Calculated properties

novgorodovaite (CaCH2O3Cl), -1.5% (001) biaxial strain, out-of-plane dimension fixed by GGA-PBEsol (remark: doubtful) → direction-averaged hole mass mh (harmonic mean) 2.654 m0
CdHgTe2 [P3m1], -1% biaxial strain in the (0001) plane by TPSS → energy relative to the unstrained structure 1.479 meV atom⁻¹, mean in-plane stress (negative in compression) -0.664 GPa
SrHfP2 [R-3m], under an applied pressure of 1 GPa by SevenNet-l3i5 (machine-learned potential) → lowest optical phonon frequency at Γ (imaginary shown as negative) 81.58 cm^-1
cubic boron phosphide by r2SCAN meta-GGA → direction-averaged hole mass mh (harmonic mean) 0.265 m0
CsPbBr2I [P4/mmm], +1.6% [110] uniaxial strain by GGA-PBEsol → lowest optical phonon frequency at Γ (imaginary shown as negative) -29.39 cm^-1
ordered NiGa0.25Al0.75 [P4/mmm] by PET-OMat-S (machine-learned potential) → C44 111.5 GPa
ordered Cd0.5Zn0.5Se [P63mc] by PET-OMat-S (machine-learned potential) → lowest optical phonon frequency at Γ (imaginary shown as negative) 31.74 cm^-1
ordered Cd0.75Zn0.25Se [P-43m] by PET-OMat-S (machine-learned potential) → mean atomic volume 28.2 A^3/atom